Simulation summary

amorphous In-Mg-Zn oxide (In:Mg:Zn = 3:1:2) by DFT-HSE06 (remark: a learned potential made the glass; not checked against measurements) => In weight in the highest occupied state 3 %, Mg weight in the highest occupied state 1 %, Zn weight in the highest occupied state 9 %, O weight in the highest occupied state 87 %